Calculated properties

Q: What does PET-OMat-S (machine-learned potential) give for SnHg4Se5 (I4/mmm)?
A: The atomic volume is 25.1 Å^3/atom.

Q: What does PBE+D3(BJ) give for CdGeAs4P2 (P-6m2)?
A: The atomic volume is 18.7 Å^3/atom.

Q: What does r2SCAN meta-GGA give for NbTiSr2O6 (P4/mmm) (-1.5% biaxial strain in the (001) plane)?
A: The lowest zone-center optical phonon frequency (negative if imaginary) is -110.9 cm^-1.

Q: What does SevenNet-0 (machine-learned potential) give for Pr2CuS4 (I4/mmm)?
A: The atomic volume is 21.5 Å^3/atom.